Calculated properties

Compound & Space group & System & Method & Remark & Result \\
\hline
the aqueous equilibrium [Co(C2H7O7P2)(H2O)4]²⁺ ⇌ [Co(C2H6O7P2)(H2O)4]⁺ + H⁺ & - & ligand, in any protonation state: 1-hydroxyethane-1,1-diphosphonate & ωB97M-V/SMD//B3LYP-D4 with 12 explicit outer waters & this method missed its lab check; the method's mean absolute error on like measurements is 1.6 log units; a species may have a lower form & pKa at 25 °C -0.4; standard Gibbs energy of reaction at 25 °C -2.5 kJ/mol \\
bare molybdenum (110) substrate & - & band of the antisymmetric C-H stretch of CH3 bonded to O (2 modes per cell) at the reacting site before the step OMe* → H2C=O* + H* (earlier: OMe is adsorbed alone), slab model with a cell area of 1.1 nm² & rev-vdW-DF2 & not checked against measurements & infrared intensity (per cell, field normal to the surface) 0.0 km/mol \\
entrance-channel complex of the gas-phase ZrCl$_3$F + HF → ZrCl$_2$F$_2$ + HCl protolysis & - & in the singlet electronic state & ωB97X-D3(BJ) & - & entropy at 298 K and 1 bar relative to the separated reactants -121.2 J/(mol K); total Hirshfeld charge on the first reactant's atoms -0.13 e \\
amorphous multicomponent oxide with In, Ga and Zn cations in a mole ratio of 1:3:6 & - & O atom (bonded to 2 Ga and 1 Zn; 3.96 Å from the defect) (the lower in coupling of 2 such) at interstitial H (charge -1; as a hydroxyl; nearest metals Ga at 2.5 Å, Zn at 2.5 Å, In at 3.0 Å, In at 3.0 Å and Ga at 3.0 Å) & DFT-r2SCAN & such values missed their lab check; a learned potential made the glass; it may ionize in a larger cell; metals trap two of the electrons, and in HSE06 such forms are almost never as stable as charge +1 & quadrupole coupling C_Q of ¹⁷O 5.43 MHz; field-gradient asymmetry η 0.61 \\
Si–Br bond cleavage by F⁻ in Si(SiH$_3$)$_3$–Br (a cluster model of halogen-etched silicon) in aqueous solution & - & associative pathway, 6 additional explicit waters, etchant concentration 1 mol/L & ωB97M-V/SMD//B3LYP-D4 & this method missed its lab check; no saddle was found, so a constrained structure stands in for it & electronic energy of the first transition state relative to the separated reactants (Si-F forms) -33.3 kJ/mol; electronic energy of the second transition state relative to the separated reactants (Si-Br breaks) -95.0 kJ/mol \\
hexagonal La2O3 & P-3m1 & Sn on La's site, net spin 1 μB at charge -2 and 0 μB at charge -3 & DFT-HSE06 & one charge is never the lowest (negative U); the same atoms are lower as another defect & transition level above valence band (-2/-3) 4.21 eV; transition level below conduction band (-2/-3) 1.03 eV \\
TiN(001)/a-Al$_2$O$_3$/TiN(001) (+5.2 O/nm²) & - & N atom (bonded to 6 Ti at 2.10 to 2.15 Å; 3.0 Å from the defect's centre; 2.2 Å into the electrode from the electrode's other outer plane) at an N vacancy (4.3 Å into the electrode from the electrode's outer plane) in a stack & r²SCAN ΔSCF & atoms' shifts narrowly missed their lab check; one small model of the interface; the stack has a lower, rebuilt form & core-level N 1s binding energy (from the Fermi level, calibrated to one measured line) 397.13 eV; core-level N 1s binding-energy shift (relative to the mean line inside the electrode without the defect) -0.16 eV \\
ζ-niobium(V) oxide & - & $\mathrm{Pt_{i}}$ defect, under the most favourable growth conditions for the dopant, Δμ_Pt = 0 eV relative to the elemental phase & r²SCAN with HSE06 band edges & a lower state may be missing; an unsure finite-size correction; not checked against measurements & formation energy with Fermi level at valence band top (charge +6) -8.70 eV; formation energy with Fermi level at valence band top (charge +5) -8.22 eV; formation energy with Fermi level at valence band top (charge +4) -7.54 eV; formation energy with Fermi level in mid gap 0.58 eV \\
hydrogen-passivated Si(100)-2×1 surface with one H bonded to each dimer Si atom & - & reaction Si-H* + Ta(OEt)5 → Si-Ta(OEt)4* + EtOH (ligand exchange on a hydrogen-ended surface), computational cell spanning 1.18 nm^2 & rev-vdW-DF2//r²SCAN+rVV10 & not checked against measurements & adsorption energy before reaction (negative if bound) -0.82 eV; reaction energy (from the separated reactants to the separated products) 0.32 eV; reaction energy (from the separated reactants to the adsorbed products, before desorption) -0.17 eV; desorption energy of the gaseous product 0.49 eV \\
bare W(110) slab & - & Ru atom (bonded to 6 C, and to 4 W of the surface) of intact adsorbed Ru(EtCp)2, θ = 0.88 nm⁻² & PBEsol ΔSCF on r²SCAN+rVV10 geometries & not checked against measurements; partly dissociated, with a bond stretched by over 18%; less sure for a transition metal in a compound & core-level Ru 3d5/2 binding-energy shift (relative to Ru bonded to 10 C in gaseous Ru(EtCp)2, after adding the adsorbate-free surface's work function) -0.57 eV \\
MgO & Fm-3m & B on Mg's site next to Na on Mg's site, charge +1, spin 1/2, about C1 symmetry, nucleus: Mg with 6 O at 2.02 to 2.15 Å, 2.02 Å from the atom with the most spin & DFT-HSE06 & the sign means little, as η is near 1 & quadrupole coupling eQVzz/h of ²⁵Mg -2.69 MHz; field-gradient asymmetry η 0.91 \\
amorphous Ga-Zn-O with Ga:Zn = 1:1 & - & O atom (bonded to 2 Ga and 1 Zn; 3.65 Å from the defect) at interstitial H (charge -1; as H on metal; nearest metals Zn at 1.6 Å, Zn at 1.8 Å, Ga at 2.8 Å, Zn at 2.9 Å and Zn at 2.9 Å) & HSE06 on r²SCAN geometries & such values missed their lab check; a learned potential made the glass; usually not the lowest form at this charge & quadrupole coupling C_Q of ¹⁷O 5.97 MHz \\
O_i in a-In-Ga-Zn-O (In:Ga:Zn = 3:2:1) & - & at a site where it rests at charge 0 as a peroxide ion, with O bonded to Ga at 1.89 Å, Ga at 2.06 Å, and O bonded to Ga at 2.08 Å, In at 2.15 Å, In at 2.34 Å & HSE06 (relaxed in HSE06) & a learned potential made the glass; not checked against measurements, and a related check on crystals missed; one site in one model & effective correlation energy U -0.81 eV \\
antipolar Pbca HfO$_2$ (001) slab in vacuum (6 cation layers) & - & Miller indices based on a 10.0 × 5.2 × 5.0 Å unit cell, unpassivated, 2 Al_Hf + 1 V_O per 52 Å² cell, Al in the first subsurface cation layer & LDA on r²SCAN+rVV10 geometries & the same calculation in r2SCAN+rVV10 missed its lab check; includes a move of the O vacancy to the surface; the doped film is only metastable with the dopants in the middle & segregation energy from the film's middle (negative if favorable) -0.791 eV per Al \\
Cu (copper) & Fm$\bar{3}$m & Ni_Cu–P_Cu defect pair, cell with 108 lattice sites, actual separation 3.61 Å, nominal site separation 3.57 Å, 4 mutual host neighbours & DFT-r2SCAN & - & shortest P-Cu distance 2.52 Å; displacement of P off the lattice site 0.01 Å \\
amorphous multicomponent oxide with In, Ga and Zn cations in a mole ratio of 5:1:6 & - & In atom (bonded to 5 O at 2.04 to 2.17 Å), quenched, defect-free, sample ID 6 & HSE06 on r²SCAN geometries & such values missed their lab check, which had only other elements; a learned potential made the glass & quadrupole coupling C_Q of ¹¹⁵In 46 MHz \\
Al$_2$O$_3$(0001) (α phase, bare surface) & - & band of the Al-O stretch of O bonded to Al and Hf (one mode per cell) at the reacting site after the step HfCl3* → HfCl2* + Cl* (earlier: HfCl4 dissociates at its bond to Cl), slab model with a cell area of 1.4 nm² & DFT-PBEsol & such values missed their lab check in r2SCAN+rVV10; other bonds also changed, which the equation doesn't show; the product may have lower forms; less sure, as it couples to atoms that were held & harmonic wavenumber 797 cm-1 \\
the reaction Ni(EtCp)2* → Ni(EtCp)* + (EtCp)* on Al/Ni-terminated NiAl(110) precovered with 11.0 H per nm² & - & 1.64 nm² cell & optB88-vdW//rev-vdW-DF2 & the same calculation in rev-vdW-DF2 missed its lab check on clean surfaces' barriers & activation barrier from the adsorbed reactant 0.60 eV \\
4H-silicon carbide & - & pair made of a magnesium substitutional on silicon and a vanadium substitutional on silicon, 4H polytype, charge -2, spin 1/2, on the quasi-cubic site of Si and the quasi-cubic site of Si, about C1 symmetry, nucleus: Si with 4 C at 1.86 to 1.89 Å, 3.07 Å from the atom with the most spin, mean of 2 alike & PBEsol on HSE06 geometries & - & net spin on the atom (in its Voronoi cell) 0.012 electrons \\
reaction of WO$_2$Cl$_2$ with SiHCl$_3$ to form WO$_2$(SiCl$_3$)Cl and HCl in the gas phase & - & - & ωB97X-D3(BJ) & - & W-Si distance (new bond in the first product) 2.54 Å; W-Si Mayer bond order (new bond in the first product) 0.86; Hirshfeld charge on the W in the first product 0.67 e; H-Cl distance (new bond in the second product) 1.28 Å; H-Cl Mayer bond order (new bond in the second product) 0.99 \\
dication [Sn(C$_2$H$_3$N$_3$)$_2$(H$_2$O)$_3$]²⁺ in water & - & roughly square pyramidal, singlet, ligand bound by 2 ring N, protonated at ring N ×2; ligand, in any protonation state: 1,2,4-triazole & B3LYP-D4/C-PCM with 12 explicit outer waters & - & mean bond length from Sn to the ligand's ring N 2.340 Å; mean bond length from Sn to water 2.541 Å; number of hydrogen bonds donated to the outer waters 5; number of hydrogen bonds accepted from the outer waters 1 \\
amorphous In-Ga oxide (In:Ga = 1:2) & - & Ga atom (bonded to 4 O at 1.84 to 1.93 Å), defect-free, quenched sample 6 & DFT-r2SCAN & such values missed their lab check; a learned potential made the glass & quadrupole coupling C_Q of ⁷¹Ga 21.2 MHz; field-gradient asymmetry η 0.44 \\
clean Al(110) surface after addition of 2.2 O/nm² & - & recoil ejection of O from the surface, topmost O, bonded to 3 Al atoms of the slab, initial velocity along the outward normal, 0.90 nm² supercell, T = 0 K & DFT-r2SCAN & - & mean length of its O-Al bonds to the surface (before the kick) 1.84 Å; Bader charge of the kicked O (before the kick) -1.77 e; mean Bader charge of the Al bonded to it (before the kick) 0.84 e \\
the intermediate in the aqueous cleavage of the Al-P bond of Al(OH)2(H2O)-PH2 (a cluster model of AlP) by acid hydrolysis with H3O⁺ & - & 3 further explicit waters, etchant at 1 mol/L, hydrolysis; at this point: with the bond whole and no new group other than water on the metal & ωB97M-V/SMD//B3LYP-D4 & - & Al-P Wiberg bond order (bond to the leaving group) 0.38; intrinsic atomic orbital charge on the central Al 1.45 e; intrinsic atomic orbital charge on the leaving P 0.19 e \\